{"formula": "ScAu3Al2", "sg": "P4/mmm", "xc": "PBEsol", "density of states within about 0.2 eV of the Fermi level [states/eV per atom]": 0.417, "shear modulus (Hill average) [GPa]": 29.23, "Young's modulus (Hill average) [GPa]": 81.60, "elastic constant C11 [GPa]": 145.6, "elastic constant C12 [GPa]": 124.5, "elastic constant C13 [GPa]": 114.5}
{"formula": "Cs2Al2As2S", "sg": "#12", "case": "at 6 GPa", "xc": "B3LYP", "lowest optical phonon at the zone centre (negative if imaginary) [cm⁻¹]": 60.02}
{"formula": "Ta3In", "sg": "#123", "xc": "r²SCAN", "lattice constant a [Å]": 3.432, "lattice constant c [Å]": 6.353, "density [g/cm³]": 14.59, "mean distance to the nearest neighbour [Å]": 2.868, "shortest distance from In to another atom [Å]": 2.971}
{"formula": "Ca2Au2AsP", "sg": "P3m1", "xc": "CAM-B3LYP", "volume [Å³ per atom]": 22}